{"compound": "NaGaVO4", "space_group": "I-4", "method": "DFT (PBEsol)", "magnetic moment [μ_B/atom]": 0.14}